Simulation summary

According to r2SCAN+SOC, n-type carriers in Rb2Li14Pb3O14 [Immm, #71] has a Seebeck coefficient at 300 K and a carrier concentration of 1e+18 cm⁻³ of -425 uV/K, a Seebeck coefficient at 300 K and a carrier concentration of 1e+19 cm⁻³ of -233 uV/K, a Seebeck coefficient at 300 K and a carrier concentration of 1e+20 cm⁻³ of -81 uV/K and a Seebeck coefficient at 300 K and a carrier concentration of 1e+21 cm⁻³ of -20 uV/K. According to r2SCAN+SOC, n-type carriers in AgInTeSe [Cc, #9] (remark: The undoped crystal's own electrons and holes change the coefficient by 10 μV/K or more up to 10¹⁸ per cm³ at 900 K, and the second set's often at heavier doping and lower temperature too. Those values hang on the gap, and on giving electrons and holes the same relaxation time. r2SCAN usually makes a gap too narrow. HSE06 gives these bands a gap of 0.81 eV) has a Seebeck coefficient at 300 K and a carrier concentration of 1e+18 cm⁻³ of -159 uV/K and a Seebeck coefficient at 300 K and a carrier concentration of 1e+19 cm⁻³ of -53 uV/K. At the r2SCAN+SOC level, n-type carriers in BaSe3 [P-421m, #113] shows a Seebeck coefficient at 300 K and a carrier concentration of 1e+18 cm⁻³ of -479 uV/K, a Seebeck coefficient at 300 K and a carrier concentration of 1e+19 cm⁻³ of -285 uV/K, a Seebeck coefficient at 300 K and a carrier concentration of 1e+20 cm⁻³ of -123 uV/K and a Seebeck coefficient at 300 K and a carrier concentration of 1e+21 cm⁻³ of -67 uV/K. At the r2SCAN+SOC level, holes in AgGaSiO4 [I-4] (remark: The holes are so heavy that they may hop rather than move in bands, which the calculation assumes) shows a Seebeck coefficient at 300 K and a carrier concentration of 1e+18 cm⁻³ of 772 uV/K, a Seebeck coefficient at 300 K and a carrier concentration of 1e+19 cm⁻³ of 574 uV/K, a Seebeck coefficient at 300 K and a carrier concentration of 1e+20 cm⁻³ of 377 uV/K and a Seebeck coefficient at 300 K and a carrier concentration of 1e+21 cm⁻³ of 191 uV/K.